Relaxed structures from a DFT study of HBr adsorbed on bare TaC(100)

They can include metastable forms and reference structures, such as a clean host or a free molecule. Learned potentials proposed many of the starting structures, and made any amorphous part.

A slab (BrC52HTa52), relaxed in r2SCAN+rVV10 with the first 52 atoms held:
106
Lattice="11.3545 0 0 0 11.3545 0 0 0 24" pbc="T T F"
C 0 0 5
Ta 2.184 0.437 5
C 4.367 0.873 5
Ta 6.551 1.31 5
C 8.734 1.747 5
Ta 10.918 2.184 5
C 1.747 2.62 5
Ta 3.93 3.057 5
C 6.114 3.494 5
Ta 8.298 3.93 5
C 10.481 4.367 5
Ta 1.31 4.804 5
C 3.494 5.241 5
Ta 5.677 5.677 5
C 7.861 6.114 5
Ta 10.044 6.551 5
C 0.873 6.987 5
Ta 3.057 7.424 5
C 5.241 7.861 5
Ta 7.424 8.298 5
C 9.608 8.734 5
Ta 0.437 9.171 5
C 2.62 9.608 5
Ta 4.804 10.044 5
C 6.987 10.481 5
Ta 9.171 10.918 5
Ta 0 0 7.227
C 2.184 0.437 7.227
Ta 4.367 0.873 7.227
C 6.551 1.31 7.227
Ta 8.734 1.747 7.227
C 10.918 2.184 7.227
Ta 1.747 2.62 7.227
C 3.93 3.057 7.227
Ta 6.114 3.494 7.227
C 8.298 3.93 7.227
Ta 10.481 4.367 7.227
C 1.31 4.804 7.227
Ta 3.494 5.241 7.227
C 5.677 5.677 7.227
Ta 7.861 6.114 7.227
C 10.044 6.551 7.227
Ta 0.873 6.987 7.227
C 3.057 7.424 7.227
Ta 5.241 7.861 7.227
C 7.424 8.298 7.227
Ta 9.608 8.734 7.227
C 0.437 9.171 7.227
Ta 2.62 9.608 7.227
C 4.804 10.044 7.227
Ta 6.987 10.481 7.227
C 9.171 10.918 7.227
Ta 2.148 0.428 9.419
Ta 6.551 1.311 9.393
Ta 10.928 2.143 9.402
Ta 3.934 3.059 9.389
Ta 8.294 3.937 9.384
Ta 1.316 4.795 9.393
Ta 5.677 5.679 9.385
Ta 10.042 6.554 9.379
Ta 3.062 7.422 9.396
Ta 7.422 8.293 9.387
Ta 0.426 9.213 9.404
Ta 4.797 10.042 9.385
Ta 9.205 10.926 9.402
C 0 0.001 9.485
C 4.36 0.87 9.467
C 8.733 1.751 9.47
C 1.75 2.619 9.472
C 6.115 3.494 9.471
C 10.483 4.362 9.47
C 3.495 5.241 9.468
C 7.863 6.114 9.471
C 0.872 6.992 9.468
C 5.242 7.862 9.471
C 9.605 8.733 9.472
C 2.618 9.604 9.472
C 6.993 10.482 9.467
Ta 4.445 0.886 11.519
Ta 8.712 1.768 11.537
Ta 1.744 2.689 11.528
Ta 6.116 3.508 11.535
Ta 10.472 4.371 11.53
Ta 3.501 5.258 11.535
Ta 7.863 6.11 11.535
Ta 0.864 6.97 11.53
Ta 5.259 7.859 11.536
Ta 9.598 8.708 11.537
Ta 2.635 9.533 11.528
Ta 7.002 10.475 11.528
C 6.56 1.311 11.735
C 10.918 2.2 11.676
C 3.938 3.056 11.709
C 8.301 3.934 11.713
C 1.31 4.807 11.727
C 5.679 5.676 11.716
C 10.043 6.554 11.71
C 3.057 7.419 11.732
C 7.421 8.297 11.716
C 0.438 9.159 11.676
C 4.803 10.042 11.706
C 9.157 10.914 11.696
Ta 11.255 11.338 11.696
C 2.223 0.447 11.782
H 2.082 0.373 12.886
Br 11.335 11.351 14.318

A slab (BrC52HTa52), relaxed in r2SCAN+rVV10 with the first 52 atoms held:
106
Lattice="11.3545 0 0 0 11.3545 0 0 0 24" pbc="T T F"
C 0 0 5
Ta 2.184 0.437 5
C 4.367 0.873 5
Ta 6.551 1.31 5
C 8.734 1.747 5
Ta 10.918 2.184 5
C 1.747 2.62 5
Ta 3.93 3.057 5
C 6.114 3.494 5
Ta 8.298 3.93 5
C 10.481 4.367 5
Ta 1.31 4.804 5
C 3.494 5.241 5
Ta 5.677 5.677 5
C 7.861 6.114 5
Ta 10.044 6.551 5
C 0.873 6.987 5
Ta 3.057 7.424 5
C 5.241 7.861 5
Ta 7.424 8.298 5
C 9.608 8.734 5
Ta 0.437 9.171 5
C 2.62 9.608 5
Ta 4.804 10.044 5
C 6.987 10.481 5
Ta 9.171 10.918 5
Ta 0 0 7.227
C 2.184 0.437 7.227
Ta 4.367 0.873 7.227
C 6.551 1.31 7.227
Ta 8.734 1.747 7.227
C 10.918 2.184 7.227
Ta 1.747 2.62 7.227
C 3.93 3.057 7.227
Ta 6.114 3.494 7.227
C 8.298 3.93 7.227
Ta 10.481 4.367 7.227
C 1.31 4.804 7.227
Ta 3.494 5.241 7.227
C 5.677 5.677 7.227
Ta 7.861 6.114 7.227
C 10.044 6.551 7.227
Ta 0.873 6.987 7.227
C 3.057 7.424 7.227
Ta 5.241 7.861 7.227
C 7.424 8.298 7.227
Ta 9.608 8.734 7.227
C 0.437 9.171 7.227
Ta 2.62 9.608 7.227
C 4.804 10.044 7.227
Ta 6.987 10.481 7.227
C 9.171 10.918 7.227
Ta 2.186 0.441 9.396
Ta 6.549 1.314 9.388
Ta 10.92 2.177 9.384
Ta 3.929 3.057 9.386
Ta 8.297 3.93 9.393
Ta 1.315 4.801 9.387
Ta 5.67 5.674 9.384
Ta 10.036 6.586 9.403
Ta 3.053 7.421 9.379
Ta 7.465 8.308 9.402
Ta 0.395 9.161 9.404
Ta 4.813 10.05 9.394
Ta 9.18 10.883 9.419
C 4.367 0.874 9.468
C 8.738 1.74 9.466
C 1.745 2.622 9.471
C 6.113 3.495 9.471
C 10.48 4.373 9.467
C 3.493 5.242 9.471
C 7.856 6.113 9.47
C 0.875 6.985 9.472
C 5.246 7.863 9.47
C 9.607 8.735 9.486
C 2.616 9.606 9.468
C 6.99 10.485 9.471
C 0.004 11.352 9.472
Ta 0.075 0.014 11.528
Ta 4.35 0.881 11.535
Ta 8.722 1.825 11.519
Ta 1.748 2.639 11.536
Ta 6.099 3.496 11.535
Ta 10.486 4.381 11.528
Ta 3.497 5.243 11.535
Ta 7.84 6.091 11.537
Ta 0.899 6.978 11.537
Ta 5.237 7.851 11.53
Ta 2.638 9.598 11.531
Ta 6.919 10.478 11.528
C 2.188 0.436 11.731
C 6.551 1.317 11.708
C 10.92 2.183 11.706
C 3.932 3.059 11.716
C 8.297 3.94 11.735
C 1.311 4.8 11.715
C 5.674 5.681 11.713
C 10.048 6.535 11.697
C 3.054 7.423 11.71
C 7.407 8.297 11.676
Ta 9.623 8.634 11.696
C 0.449 9.172 11.676
C 4.8 10.044 11.728
C 9.16 10.955 11.784
H 9.244 10.825 12.887
Br 9.611 8.71 14.318

A slab (BrC52HTa52), relaxed in r2SCAN+rVV10 with the first 52 atoms held:
106
Lattice="11.3545 0 0 0 11.3545 0 0 0 24" pbc="T T F"
C 0 0 5
Ta 2.184 0.437 5
C 4.367 0.873 5
Ta 6.551 1.31 5
C 8.734 1.747 5
Ta 10.918 2.184 5
C 1.747 2.62 5
Ta 3.93 3.057 5
C 6.114 3.494 5
Ta 8.298 3.93 5
C 10.481 4.367 5
Ta 1.31 4.804 5
C 3.494 5.241 5
Ta 5.677 5.677 5
C 7.861 6.114 5
Ta 10.044 6.551 5
C 0.873 6.987 5
Ta 3.057 7.424 5
C 5.241 7.861 5
Ta 7.424 8.298 5
C 9.608 8.734 5
Ta 0.437 9.171 5
C 2.62 9.608 5
Ta 4.804 10.044 5
C 6.987 10.481 5
Ta 9.171 10.918 5
Ta 0 0 7.227
C 2.184 0.437 7.227
Ta 4.367 0.873 7.227
C 6.551 1.31 7.227
Ta 8.734 1.747 7.227
C 10.918 2.184 7.227
Ta 1.747 2.62 7.227
C 3.93 3.057 7.227
Ta 6.114 3.494 7.227
C 8.298 3.93 7.227
Ta 10.481 4.367 7.227
C 1.31 4.804 7.227
Ta 3.494 5.241 7.227
C 5.677 5.677 7.227
Ta 7.861 6.114 7.227
C 10.044 6.551 7.227
Ta 0.873 6.987 7.227
C 3.057 7.424 7.227
Ta 5.241 7.861 7.227
C 7.424 8.298 7.227
Ta 9.608 8.734 7.227
C 0.437 9.171 7.227
Ta 2.62 9.608 7.227
C 4.804 10.044 7.227
Ta 6.987 10.481 7.227
C 9.171 10.918 7.227
Ta 2.141 0.427 9.404
Ta 6.559 1.316 9.393
Ta 10.926 2.149 9.418
Ta 3.933 3.062 9.397
Ta 8.295 3.934 9.389
Ta 1.312 4.797 9.384
Ta 5.676 5.677 9.385
Ta 10.044 6.551 9.393
Ta 3.062 7.421 9.387
Ta 7.418 8.294 9.384
Ta 0.428 9.206 9.403
Ta 4.8 10.042 9.379
Ta 9.212 10.928 9.402
C -0.001 0 9.486
C 4.363 0.871 9.468
C 8.736 1.75 9.472
C 1.75 2.618 9.472
C 6.113 3.494 9.468
C 10.485 4.36 9.467
C 3.492 5.242 9.471
C 7.86 6.115 9.471
C 0.873 6.993 9.467
C 5.24 7.863 9.471
C 9.603 8.734 9.47
C 2.622 9.605 9.472
C 6.993 10.483 9.47
Ta 4.384 0.864 11.53
Ta 8.664 1.743 11.528
Ta 1.821 2.635 11.528
Ta 6.096 3.502 11.535
Ta 10.47 4.445 11.519
Ta 3.495 5.259 11.536
Ta 7.846 6.116 11.536
Ta 0.879 7.002 11.528
Ta 5.244 7.863 11.535
Ta 9.586 8.712 11.537
Ta 2.647 9.599 11.537
Ta 6.983 10.472 11.53
C 2.196 0.438 11.676
C 6.548 1.31 11.727
C 3.935 3.057 11.732
C 8.299 3.938 11.709
C 1.313 4.803 11.705
C 5.679 5.679 11.716
C 10.044 6.56 11.735
C 3.058 7.421 11.716
C 7.421 8.301 11.713
C 0.44 9.157 11.696
C 4.801 10.043 11.71
C 9.154 10.918 11.676
Ta 0.017 11.255 11.697
C 10.908 2.222 11.782
H 10.965 2.075 12.886
Br 0.002 11.333 14.319

A slab (BrC52HTa52), relaxed in r2SCAN+rVV10 with the first 52 atoms held:
106
Lattice="11.3545 0 0 0 11.3545 0 0 0 24" pbc="T T F"
C 0 0 5
Ta 2.184 0.437 5
C 4.367 0.873 5
Ta 6.551 1.31 5
C 8.734 1.747 5
Ta 10.918 2.184 5
C 1.747 2.62 5
Ta 3.93 3.057 5
C 6.114 3.494 5
Ta 8.298 3.93 5
C 10.481 4.367 5
Ta 1.31 4.804 5
C 3.494 5.241 5
Ta 5.677 5.677 5
C 7.861 6.114 5
Ta 10.044 6.551 5
C 0.873 6.987 5
Ta 3.057 7.424 5
C 5.241 7.861 5
Ta 7.424 8.298 5
C 9.608 8.734 5
Ta 0.437 9.171 5
C 2.62 9.608 5
Ta 4.804 10.044 5
C 6.987 10.481 5
Ta 9.171 10.918 5
Ta 0 0 7.227
C 2.184 0.437 7.227
Ta 4.367 0.873 7.227
C 6.551 1.31 7.227
Ta 8.734 1.747 7.227
C 10.918 2.184 7.227
Ta 1.747 2.62 7.227
C 3.93 3.057 7.227
Ta 6.114 3.494 7.227
C 8.298 3.93 7.227
Ta 10.481 4.367 7.227
C 1.31 4.804 7.227
Ta 3.494 5.241 7.227
C 5.677 5.677 7.227
Ta 7.861 6.114 7.227
C 10.044 6.551 7.227
Ta 0.873 6.987 7.227
C 3.057 7.424 7.227
Ta 5.241 7.861 7.227
C 7.424 8.298 7.227
Ta 9.608 8.734 7.227
C 0.437 9.171 7.227
Ta 2.62 9.608 7.227
C 4.804 10.044 7.227
Ta 6.987 10.481 7.227
C 9.171 10.918 7.227
Ta 2.186 0.442 9.387
Ta 6.546 1.313 9.396
Ta 10.921 2.18 9.379
Ta 3.93 3.055 9.386
Ta 8.292 3.939 9.393
Ta 1.314 4.797 9.384
Ta 5.674 5.675 9.389
Ta 10.034 6.592 9.402
Ta 3.057 7.423 9.392
Ta 7.459 8.306 9.418
Ta 0.402 9.162 9.403
Ta 4.811 10.047 9.385
Ta 9.181 10.876 9.404
C 0.003 0.001 9.472
C 4.366 0.872 9.471
C 8.736 1.743 9.468
C 1.745 2.62 9.471
C 6.113 3.493 9.468
C 10.479 4.373 9.47
C 3.493 5.24 9.471
C 7.858 6.116 9.472
C 0.874 6.983 9.47
C 5.247 7.864 9.467
C 9.607 8.733 9.486
C 2.615 9.607 9.467
C 6.99 10.485 9.472
Ta 0.01 0.025 11.537
Ta 4.348 0.875 11.536
Ta 8.744 1.764 11.53
Ta 1.745 2.624 11.535
Ta 6.107 3.476 11.535
Ta 10.491 4.363 11.53
Ta 3.491 5.226 11.535
Ta 7.864 6.045 11.528
Ta 0.896 6.966 11.537
Ta 5.162 7.849 11.519
Ta 2.606 9.613 11.528
Ta 6.973 10.556 11.528
C 2.187 0.437 11.716
C 6.551 1.315 11.732
C 10.919 2.181 11.71
C 3.929 3.058 11.716
C 8.298 3.927 11.728
C 1.307 4.801 11.713
C 5.67 5.678 11.708
C 10.045 6.534 11.676
C 3.048 7.423 11.734
Ta 9.707 8.751 11.696
C 0.451 9.175 11.697
C 4.805 10.047 11.706
C 9.17 10.93 11.676
C 7.386 8.287 11.783
H 7.516 8.36 12.888
Br 9.626 8.736 14.318

A slab (BrC52HTa52), relaxed in r2SCAN+rVV10 with the first 52 atoms held:
106
Lattice="11.3545 0 0 0 11.3545 0 0 0 24" pbc="T T F"
C 0 0 5
Ta 2.184 0.437 5
C 4.367 0.873 5
Ta 6.551 1.31 5
C 8.734 1.747 5
Ta 10.918 2.184 5
C 1.747 2.62 5
Ta 3.93 3.057 5
C 6.114 3.494 5
Ta 8.298 3.93 5
C 10.481 4.367 5
Ta 1.31 4.804 5
C 3.494 5.241 5
Ta 5.677 5.677 5
C 7.861 6.114 5
Ta 10.044 6.551 5
C 0.873 6.987 5
Ta 3.057 7.424 5
C 5.241 7.861 5
Ta 7.424 8.298 5
C 9.608 8.734 5
Ta 0.437 9.171 5
C 2.62 9.608 5
Ta 4.804 10.044 5
C 6.987 10.481 5
Ta 9.171 10.918 5
Ta 0 0 7.227
C 2.184 0.437 7.227
Ta 4.367 0.873 7.227
C 6.551 1.31 7.227
Ta 8.734 1.747 7.227
C 10.918 2.184 7.227
Ta 1.747 2.62 7.227
C 3.93 3.057 7.227
Ta 6.114 3.494 7.227
C 8.298 3.93 7.227
Ta 10.481 4.367 7.227
C 1.31 4.804 7.227
Ta 3.494 5.241 7.227
C 5.677 5.677 7.227
Ta 7.861 6.114 7.227
C 10.044 6.551 7.227
Ta 0.873 6.987 7.227
C 3.057 7.424 7.227
Ta 5.241 7.861 7.227
C 7.424 8.298 7.227
Ta 9.608 8.734 7.227
C 0.437 9.171 7.227
Ta 2.62 9.608 7.227
C 4.804 10.044 7.227
Ta 6.987 10.481 7.227
C 9.171 10.918 7.227
Ta 2.19 0.44 9.384
Ta 6.546 1.313 9.387
Ta 10.918 2.183 9.393
Ta 3.932 3.057 9.385
Ta 8.295 3.937 9.385
Ta 1.313 4.8 9.389
Ta 5.675 5.673 9.397
Ta 10.036 6.586 9.419
Ta 3.049 7.418 9.392
Ta 7.466 8.308 9.404
Ta 0.396 9.161 9.402
Ta 4.808 10.047 9.379
Ta 9.179 10.884 9.402
C 0.004 0.001 9.47
C 4.367 0.871 9.471
C 8.735 1.741 9.467
C 1.747 2.619 9.471
C 6.115 3.492 9.471
C 10.477 4.374 9.467
C 3.494 5.24 9.468
C 7.857 6.117 9.472
C 0.872 6.984 9.472
C 5.245 7.863 9.468
C 9.609 8.734 9.485
C 2.615 9.606 9.47
C 6.986 10.483 9.472
Ta 0.021 0.022 11.537
Ta 4.364 0.871 11.535
Ta 8.728 1.733 11.528
Ta 1.761 2.618 11.536
Ta 6.112 3.475 11.536
Ta 10.493 4.289 11.519
Ta 3.511 5.233 11.535
Ta 7.787 6.099 11.528
Ta 0.943 6.991 11.528
Ta 5.223 7.87 11.53
Ta 2.624 9.617 11.53
Ta 6.962 10.49 11.537
C 2.187 0.433 11.713
C 6.55 1.314 11.716
C 10.919 2.174 11.735
C 3.929 3.055 11.716
C 8.295 3.931 11.706
C 1.309 4.796 11.709
C 5.672 5.678 11.733
C 3.06 7.425 11.727
C 7.412 8.296 11.676
Ta 9.591 8.833 11.696
C 0.454 9.171 11.676
C 4.807 10.046 11.71
C 9.167 10.932 11.697
C 10.054 6.512 11.782
H 9.996 6.649 12.886
Br 9.607 8.75 14.318

A slab (BrC52HTa52), relaxed in r2SCAN+rVV10 with the first 52 atoms held:
106
Lattice="11.3545 0 0 0 11.3545 0 0 0 24" pbc="T T F"
C 0 0 5
Ta 2.184 0.437 5
C 4.367 0.873 5
Ta 6.551 1.31 5
C 8.734 1.747 5
Ta 10.918 2.184 5
C 1.747 2.62 5
Ta 3.93 3.057 5
C 6.114 3.494 5
Ta 8.298 3.93 5
C 10.481 4.367 5
Ta 1.31 4.804 5
C 3.494 5.241 5
Ta 5.677 5.677 5
C 7.861 6.114 5
Ta 10.044 6.551 5
C 0.873 6.987 5
Ta 3.057 7.424 5
C 5.241 7.861 5
Ta 7.424 8.298 5
C 9.608 8.734 5
Ta 0.437 9.171 5
C 2.62 9.608 5
Ta 4.804 10.044 5
C 6.987 10.481 5
Ta 9.171 10.918 5
Ta 0 0 7.227
C 2.184 0.437 7.227
Ta 4.367 0.873 7.227
C 6.551 1.31 7.227
Ta 8.734 1.747 7.227
C 10.918 2.184 7.227
Ta 1.747 2.62 7.227
C 3.93 3.057 7.227
Ta 6.114 3.494 7.227
C 8.298 3.93 7.227
Ta 10.481 4.367 7.227
C 1.31 4.804 7.227
Ta 3.494 5.241 7.227
C 5.677 5.677 7.227
Ta 7.861 6.114 7.227
C 10.044 6.551 7.227
Ta 0.873 6.987 7.227
C 3.057 7.424 7.227
Ta 5.241 7.861 7.227
C 7.424 8.298 7.227
Ta 9.608 8.734 7.227
C 0.437 9.171 7.227
Ta 2.62 9.608 7.227
C 4.804 10.044 7.227
Ta 6.987 10.481 7.227
C 9.171 10.918 7.227
Ta 2.182 0.437 9.386
Ta 6.55 1.31 9.393
Ta 10.923 2.181 9.387
Ta 3.924 3.054 9.384
Ta 8.289 3.965 9.402
Ta 1.306 4.801 9.378
Ta 5.718 5.688 9.402
Ta 10.002 6.54 9.404
Ta 3.066 7.43 9.394
Ta 7.432 8.262 9.419
Ta 0.439 9.176 9.395
Ta 4.802 10.048 9.388
Ta 9.174 10.911 9.384
C 11.353 0.001 9.471
C 4.366 0.875 9.471
C 8.733 1.753 9.467
C 1.746 2.622 9.471
C 6.11 3.493 9.47
C 10.482 4.365 9.472
C 3.499 5.243 9.47
C 7.86 6.114 9.486
C 0.869 6.986 9.468
C 5.243 7.864 9.471
C 9.612 8.732 9.473
C 2.62 9.608 9.468
C 6.991 10.474 9.467
Ta 0.001 0.019 11.536
Ta 4.352 0.876 11.535
Ta 8.739 1.761 11.528
Ta 1.75 2.622 11.535
Ta 6.092 3.471 11.537
Ta 10.507 4.358 11.537
Ta 3.489 5.231 11.53
Ta 0.891 6.978 11.53
Ta 5.172 7.858 11.528
Ta 9.682 8.748 11.528
Ta 2.603 9.615 11.535
Ta 6.975 10.559 11.519
C 2.185 0.438 11.716
C 6.55 1.32 11.735
C 10.918 2.18 11.716
C 3.927 3.061 11.713
C 8.301 3.916 11.696
C 1.307 4.802 11.71
C 5.66 5.677 11.676
Ta 7.877 6.015 11.696
C 10.056 6.552 11.676
C 3.054 7.424 11.728
C 0.441 9.17 11.731
C 4.804 10.052 11.708
C 9.173 10.917 11.706
C 7.413 8.336 11.784
H 7.494 8.203 12.888
Br 7.863 6.093 14.318

A slab (BrC52HTa52), relaxed in rev-vdW-DF2 with the first 52 atoms held:
106
Lattice="11.3795 0 0 0 11.3795 0 0 0 24.0528" pbc="T T F"
C 0 0 5.011
Ta 2.189 0.438 5.011
C 4.377 0.875 5.011
Ta 6.565 1.313 5.011
C 8.753 1.751 5.011
Ta 10.942 2.189 5.011
C 1.751 2.626 5.011
Ta 3.939 3.064 5.011
C 6.128 3.502 5.011
Ta 8.316 3.939 5.011
C 10.504 4.377 5.011
Ta 1.313 4.815 5.011
C 3.502 5.253 5.011
Ta 5.69 5.69 5.011
C 7.878 6.128 5.011
Ta 10.066 6.565 5.011
C 0.875 7.002 5.011
Ta 3.064 7.44 5.011
C 5.253 7.878 5.011
Ta 7.44 8.316 5.011
C 9.629 8.753 5.011
Ta 0.438 9.191 5.011
C 2.626 9.629 5.011
Ta 4.815 10.066 5.011
C 7.002 10.504 5.011
Ta 9.191 10.942 5.011
Ta 0 0 7.243
C 2.189 0.438 7.243
Ta 4.377 0.875 7.243
C 6.565 1.313 7.243
Ta 8.753 1.751 7.243
C 10.942 2.189 7.243
Ta 1.751 2.626 7.243
C 3.939 3.064 7.243
Ta 6.128 3.502 7.243
C 8.316 3.939 7.243
Ta 10.504 4.377 7.243
C 1.313 4.815 7.243
Ta 3.502 5.253 7.243
C 5.69 5.69 7.243
Ta 7.878 6.128 7.243
C 10.066 6.565 7.243
Ta 0.875 7.002 7.243
C 3.064 7.44 7.243
Ta 5.253 7.878 7.243
C 7.44 8.316 7.243
Ta 9.629 8.753 7.243
C 0.438 9.191 7.243
Ta 2.626 9.629 7.243
C 4.815 10.066 7.243
Ta 7.002 10.504 7.243
C 9.191 10.942 7.243
Ta 2.195 0.44 9.409
Ta 6.574 1.273 9.425
Ta 10.948 2.187 9.413
Ta 3.933 3.064 9.413
Ta 8.308 3.969 9.421
Ta 1.308 4.812 9.408
Ta 5.731 5.705 9.422
Ta 10.026 6.553 9.426
Ta 3.065 7.44 9.408
Ta 7.439 8.325 9.442
Ta 0.434 9.192 9.408
Ta 4.862 10.08 9.429
Ta 9.143 10.928 9.425
C 4.38 0.877 9.5
C 8.754 1.755 9.498
C 1.751 2.625 9.495
C 6.127 3.496 9.495
C 10.502 4.375 9.497
C 3.51 5.255 9.494
C 7.876 6.135 9.504
C 0.868 7.003 9.494
C 5.251 7.882 9.504
C 9.629 8.752 9.503
C 2.633 9.63 9.494
C 7.004 10.497 9.465
C 11.372 11.377 9.494
Ta 0.001 0 11.561
Ta 4.373 0.877 11.573
Ta 8.758 1.752 11.568
Ta 1.75 2.625 11.566
Ta 6.123 3.498 11.563
Ta 10.508 4.374 11.568
Ta 3.5 5.251 11.561
Ta 0.879 7.003 11.561
Ta 5.243 7.88 11.577
Ta 9.637 8.754 11.577
Ta 2.624 9.63 11.56
C 2.188 0.438 11.738
C 6.564 1.324 11.724
C 10.942 2.186 11.737
C 3.939 3.067 11.736
C 8.319 3.925 11.698
C 1.312 4.815 11.735
C 5.676 5.687 11.704
C 10.079 6.566 11.705
C 3.063 7.441 11.733
C 7.44 8.318 11.701
C 0.439 9.19 11.733
C 4.804 10.066 11.729
Ta 7.004 10.507 11.738
C 9.202 10.943 11.727
Ta 7.876 6.126 11.759
H 7.002 10.504 13.558
Br 7.882 6.103 14.336

A slab (BrC52HTa52), relaxed in vdW-DF2 with the first 52 atoms held:
106
Lattice="11.6168 0 0 0 11.6168 0 0 0 24.5544" pbc="T T F"
C 0 0 5.115
Ta 2.235 0.447 5.115
C 4.468 0.893 5.115
Ta 6.702 1.34 5.115
C 8.936 1.787 5.115
Ta 11.17 2.235 5.115
C 1.787 2.68 5.115
Ta 4.021 3.128 5.115
C 6.255 3.575 5.115
Ta 8.49 4.021 5.115
C 10.723 4.468 5.115
Ta 1.34 4.915 5.115
C 3.575 5.362 5.115
Ta 5.808 5.808 5.115
C 8.043 6.255 5.115
Ta 10.276 6.702 5.115
C 0.893 7.148 5.115
Ta 3.128 7.596 5.115
C 5.362 8.043 5.115
Ta 7.596 8.49 5.115
C 9.83 8.936 5.115
Ta 0.447 9.383 5.115
C 2.68 9.83 5.115
Ta 4.915 10.276 5.115
C 7.148 10.723 5.115
Ta 9.383 11.17 5.115
Ta 0 0 7.394
C 2.235 0.447 7.394
Ta 4.468 0.893 7.394
C 6.702 1.34 7.394
Ta 8.936 1.787 7.394
C 11.17 2.235 7.394
Ta 1.787 2.68 7.394
C 4.021 3.128 7.394
Ta 6.255 3.575 7.394
C 8.49 4.021 7.394
Ta 10.723 4.468 7.394
C 1.34 4.915 7.394
Ta 3.575 5.362 7.394
C 5.808 5.808 7.394
Ta 8.043 6.255 7.394
C 10.276 6.702 7.394
Ta 0.893 7.148 7.394
C 3.128 7.596 7.394
Ta 5.362 8.043 7.394
C 7.596 8.49 7.394
Ta 9.83 8.936 7.394
C 0.447 9.383 7.394
Ta 2.68 9.83 7.394
C 4.915 10.276 7.394
Ta 7.148 10.723 7.394
C 9.383 11.17 7.394
Ta 2.242 0.45 9.59
Ta 6.715 1.283 9.615
Ta 11.182 2.232 9.598
Ta 4.01 3.13 9.598
Ta 8.478 4.064 9.613
Ta 1.335 4.912 9.589
Ta 5.874 5.828 9.615
Ta 10.214 6.682 9.62
Ta 3.127 7.592 9.591
Ta 7.594 8.502 9.643
Ta 0.445 9.386 9.591
Ta 4.986 10.297 9.62
Ta 9.309 11.152 9.615
C 4.471 0.896 9.72
C 8.939 1.792 9.715
C 1.788 2.68 9.715
C 6.253 3.567 9.711
C 10.721 4.465 9.716
C 3.583 5.365 9.712
C 8.04 6.266 9.72
C 0.886 7.15 9.712
C 5.358 8.046 9.724
C 9.833 8.934 9.724
C 2.688 9.83 9.712
C 7.151 10.713 9.669
C 11.608 11.614 9.712
Ta 0.004 0.001 11.805
Ta 4.461 0.893 11.821
Ta 8.945 1.792 11.811
Ta 1.788 2.68 11.816
Ta 6.245 3.567 11.805
Ta 10.733 4.466 11.816
Ta 3.572 5.36 11.806
Ta 0.899 7.149 11.805
Ta 5.346 8.046 11.824
Ta 9.845 8.939 11.824
Ta 2.674 9.83 11.804
C 8.492 4.01 11.941
C 5.797 5.806 11.949
C 10.287 6.702 11.949
C 7.594 8.494 11.94
C 2.234 0.447 11.982
C 6.701 1.349 11.967
C 11.169 2.231 11.98
C 4.022 3.131 11.979
C 1.34 4.915 11.98
C 3.126 7.597 11.976
C 0.448 9.381 11.977
C 4.907 10.277 11.974
Ta 7.151 10.73 12.046
C 9.391 11.171 11.973
Ta 8.039 6.25 12.051
H 7.15 10.723 13.861
Br 8.045 6.234 14.679

A slab (BrC52HTa52), relaxed in RPBE with the first 52 atoms held:
106
Lattice="11.4601 0 0 0 11.4601 0 0 0 24.2232" pbc="T T F"
C 0 0 5.047
Ta 2.204 0.441 5.047
C 4.408 0.881 5.047
Ta 6.612 1.322 5.047
C 8.815 1.763 5.047
Ta 11.02 2.204 5.047
C 1.763 2.644 5.047
Ta 3.966 3.085 5.047
C 6.171 3.526 5.047
Ta 8.375 3.966 5.047
C 10.579 4.408 5.047
Ta 1.322 4.849 5.047
C 3.526 5.29 5.047
Ta 5.73 5.73 5.047
C 7.934 6.171 5.047
Ta 10.137 6.612 5.047
C 0.881 7.052 5.047
Ta 3.085 7.493 5.047
C 5.29 7.934 5.047
Ta 7.493 8.375 5.047
C 9.697 8.815 5.047
Ta 0.441 9.256 5.047
C 2.644 9.697 5.047
Ta 4.849 10.137 5.047
C 7.052 10.579 5.047
Ta 9.256 11.02 5.047
Ta 0 0 7.294
C 2.204 0.441 7.294
Ta 4.408 0.881 7.294
C 6.612 1.322 7.294
Ta 8.815 1.763 7.294
C 11.02 2.204 7.294
Ta 1.763 2.644 7.294
C 3.966 3.085 7.294
Ta 6.171 3.526 7.294
C 8.375 3.966 7.294
Ta 10.579 4.408 7.294
C 1.322 4.849 7.294
Ta 3.526 5.29 7.294
C 5.73 5.73 7.294
Ta 7.934 6.171 7.294
C 10.137 6.612 7.294
Ta 0.881 7.052 7.294
C 3.085 7.493 7.294
Ta 5.29 7.934 7.294
C 7.493 8.375 7.294
Ta 9.697 8.815 7.294
C 0.441 9.256 7.294
Ta 2.644 9.697 7.294
C 4.849 10.137 7.294
Ta 7.052 10.579 7.294
C 9.256 11.02 7.294
Ta 2.212 0.444 9.476
Ta 6.62 1.282 9.493
Ta 11.025 2.203 9.481
Ta 3.961 3.086 9.481
Ta 8.367 3.998 9.49
Ta 1.316 4.846 9.475
Ta 5.775 5.747 9.491
Ta 10.094 6.6 9.496
Ta 3.089 7.492 9.476
Ta 7.492 8.384 9.514
Ta 0.435 9.257 9.476
Ta 4.899 10.151 9.498
C 7.054 10.572 9.53
Ta 9.205 11.004 9.494
C 4.411 0.882 9.562
C 8.816 1.767 9.559
C 1.764 2.644 9.556
C 6.171 3.521 9.556
C 10.575 4.407 9.559
C 3.534 5.292 9.555
C 7.932 6.178 9.575
C 0.875 7.052 9.555
C 5.289 7.937 9.566
C 9.697 8.813 9.566
C 2.652 9.698 9.556
C 11.452 11.457 9.556
Ta 0.002 -0.001 11.635
Ta 4.404 0.883 11.649
Ta 8.822 1.764 11.642
Ta 1.763 2.643 11.641
Ta 6.165 3.523 11.638
Ta 10.583 4.404 11.644
Ta 3.524 5.288 11.635
Ta 0.886 7.053 11.634
Ta 2.642 9.698 11.635
Ta 5.279 7.936 11.654
Ta 9.707 8.816 11.654
C 2.204 0.441 11.828
C 6.61 1.336 11.813
C 11.019 2.201 11.827
C 3.967 3.089 11.827
C 8.377 3.951 11.787
C 1.321 4.849 11.826
C 5.716 5.728 11.793
C 10.152 6.611 11.796
C 3.085 7.494 11.823
C 7.493 8.377 11.792
C 0.442 9.255 11.823
C 4.837 10.138 11.819
Ta 7.053 10.585 11.827
C 9.269 11.021 11.817
Ta 7.932 6.168 11.854
H 7.051 10.585 13.648
Br 7.94 6.137 14.467
